formula; symmetry; case; functional; remark; planar fault energy [mJ/m²]; unrelaxed fault energy [mJ/m²]
Si; P63/mmc; I1 stacking fault on (0001); r2SCAN; not checked against measurements; -41.6; -39.3